formula & space group & system & method & remark & near-Fermi-level density of states (DOS, window half-width ≈ 0.2 eV) [states/eV per atom] & ΔE vs. the undeformed cell [meV per atom] & average in-plane normal stress (+ tensile, − compressive) [GPa] \\
\hline
Sc2PBi & P63/mmc & +1% biaxial strain in the (11-20) plane & DFT (LDA) & doubtful: it relaxed to a cell whose proportions differ from the given one's by over 8% & 0.666 & 1.059 & 0.857 \\